First-principles data

Q: What does r²SCAN+rVV10 give for K2PaBr6 [P21/c, monoclinic]?
A: The electron occupation of the 3p subshell per potassium atom is 6.0, the occupied K 3p band centre relative to the VBM is -14.10 eV, the electron occupation of the 6d subshell per protactinium atom is 2.3, the electron occupation of the 5f subshell per protactinium atom is 1.8, the occupied Pa 5f band centre relative to the VBM is -1.33 eV and the electron occupation of the 4p subshell per bromine atom is 5.4.

Task: estimate the r²SCAN+rVV10 result for GaSbTe3 [P21/m, monoclinic].
Answer: in-plane electron mass 0.37 m_0, conduction-band density-of-states effective mass 0.50 m_0, effective density of states in the conduction band at 300 K 8.9e+18 per cm³, energy difference between the first and second conduction bands 0.68 eV, m_h* 0.54 m_0 and hole effective mass parallel to the layers 0.40 m_0

Q: What does DFT (r2SCAN) give for Ca3Pt4Si2 [C2/m, monoclinic]?
A: The hyperbolic window width is 0.00 eV and the average interband ε₂ between 800 and 2500 nm is 40.

Q: What does DFT (r2SCAN) give for CuMnIn4S8 [R3m]?
A: The DOS(E_F) is 0.22 per eV per atom.

Task: estimate the DFT (r2SCAN) result for Ag2ZnP2O7 [P42/mnm, tetragonal].
Answer: ΔE(VB1–VB2) 0.00 eV

Task: estimate the DFT (r2SCAN) result for ScGa(BO3)2 [R-3].
Answer: electron occupation of the 2p subshell per boron atom 1.0, occupied B 2p band centre relative to the VBM -4.40 eV, electron occupation of the 2p subshell per oxygen atom 4.9 and occupied O 2p band centre relative to the VBM -2.72 eV

Q: What does hybrid DFT (HSE06) give for BaNiScSe3 [C2/m, monoclinic]?
A: The calculated minimum direct band gap is 0.97 eV.

Task: estimate the r²SCAN+rVV10 result for BaNpS3 [Pnma, orthorhombic].
Answer: EFG tensor eigenvalue V_zz for Ba -4.52 ×10²¹ V/m², asymmetry parameter η of the Ba EFG tensor 0.18, magnitude of C_Q(Ba) 25.8 MHz and Ba NQR frequency ν_NQR (highest line) 13.0 MHz

Task: estimate the DFT (r2SCAN) result for Hf2PtAs [P21/m, monoclinic].
Answer: cell volume per atom 18.8 Å³ per atom

Task: estimate the DFT (r2SCAN) result for YRuSb [Pnma].
Answer: average interband ε₂ between 800 and 2500 nm 25

Q: What does r²SCAN+rVV10 give for Ag2SnSe3 [Cmc21, orthorhombic]?
A: The c-axis electron effective mass is 0.043 m_0, the conduction-band effective mass along b is 0.060 m_0 and the effective electron mass in the a direction is 0.084 m_0.

Q: What does r²SCAN shifted to the HSE06 gap give for SnNbO4 [Cm]?
A: The refractive index at 589 nm for light polarized at 36° to a is 2.47, the n (λ = 589 nm, E at 33° to c) is 2.50 and the refractive index n along [010] at λ = 589 nm is 2.51.

Q: What does r²SCAN+U give for K4GdNp3O12 [C2/m, monoclinic]?
A: The EFG tensor eigenvalue V_zz for Gd is 2.29 ×10²¹ V/m², the asymmetry parameter η of the Gd EFG tensor is 0.46, the magnitude of C_Q(Gd) is 70.4 MHz and the Gd NQR frequency ν_NQR (highest line) is 36.4 MHz.

Task: estimate the DFT (r2SCAN) result for Mg2PtAg [P4/mmm].
Answer: average QTAIM charge of Mg 1.60 e, average QTAIM charge of Pt -2.00 e and average QTAIM charge of Ag -1.19 e

Q: What does r²SCAN + SOC give for SrSn4Te5 [Immm, orthorhombic]?
A: The spin-orbit-induced spin splitting in the valence band is 0.00 meV, the k-linear spin-splitting coefficient of the valence band is 0.00 eV Å, the conduction band spin-splitting energy is 0.00 meV and the spin-splitting strength α in the conduction band is 0.00 eV Å.

Task: estimate the r²SCAN+rVV10 shifted to the HSE06 gap result for Rb2ThI5Br [I4mm, tetragonal].
Answer: refractive index for 589 nm light polarised normal to the c axis 2.04 and refractive index n_c at 589 nm 2.01